DFT results

DFT-PBEsol predicts that PbCuSbTe3 in P21/m has a formation energy from the elements of -0.14 eV per atom.
DFT (LDA) predicts that Au₂GeS₄Sr in I222 has a formation energy from the elements of -0.77 eV per atom.
optB88-vdW gives Mo2Pt2Se5Te3 in P3m1 (remark: doubtful: it includes the strain energy of another functional's geometry) a formation energy from the elements of -0.21 eV per atom.
OFR2 gives strontium tin telluride (SrSn₂Te₃) in P3̄m1 a formation energy from the elements of -0.76 eV per atom.
DFT (LDA) gives AuBr₂ClK₂Rb₂ in P2/m a formation energy from the elements of -1.59 eV per atom.
RPA@r2SCAN gives gold lead antimonide (AuPbSb) in F4̄3m a formation energy from the elements of 0.01 eV per atom.
PET-OMAD-S (machine-learned potential) predicts that ZnTeSe4 in P2/c has a formation energy from the elements of -0.05 eV per atom.
DFT-r2SCAN predicts that Mn2Rh3P in P-3m1 has a formation energy from the elements of -0.46 eV per atom.
DFT-PBEsol predicts that intermetallic ZrAuIn in P4̄3m has a formation energy from the elements of -0.25 eV per atom.
rMS-RPBEl gives tungsten phosphide (WP₄) in C2/c a formation energy from the elements of -0.21 eV per atom.
DFT (LDA) gives zirconium platinum sulfide (Zr₂PtS₆) in P3̄m1 (remark: doubtful: it includes the strain energy of another functional's geometry) a formation energy from the elements of -1.30 eV per atom.
AM05 gives intermetallic HfNb₃Co₈Al₄ in Pm3̄m (remark: doubtful: it includes the strain energy of another functional's geometry) a formation energy from the elements of -0.46 eV per atom.
PET-OMat-S (machine-learned potential) gives intermetallic Mn₃Cr₅ in Im3̄m a formation energy from the elements of 0.02 eV per atom.
BEEF-vdW predicts that ordered Rb₀.₅Cs₂.₅As in P3m1 has a formation energy from the elements of -0.27 eV per atom.
DFT-PBEsol gives calcium bismuth oxide (CaBi₂O₆) in P3̄1m a formation energy from the elements of -1.44 eV per atom.
PBEsol+D3(BJ) gives Ag₂SSnTe₃Zn in Cm a formation energy from the elements of -0.14 eV per atom.